DFT results

clean Ge(100)-p(2×2) with buckled dimers, surface Ge atom (bonded to 3 Ge, and to Cl of the adsorbate; 0.5 Å below the adsorbate-free surface's top heavy atom) beside reacted SiH3Cl (split into SiH3 (on Ge) and Cl (on Ge)), surface coverage 0.78 nm⁻² | r2SCAN ΔSCF on r2SCAN+rVV10 geometries (remark: its lab check passed, but had no case like this; a 3p hole stands in for the 3d one; other products may be lower) | binding energy E$_b$ of the germanium 3d5/2 level with respect to the vacuum level of the surface without adsorbates (calibrated to one measured line): 34.25 eV | Ge 3d5/2 core-level shift with respect to the substrate line: 0.45 eV | initial-state Ge 3d5/2 chemical shift referenced to the substrate signal: 0.24 eV | Ge 3d5/2 XPS shift due to final-state effects, measured from the substrate's own peak: 0.21 eV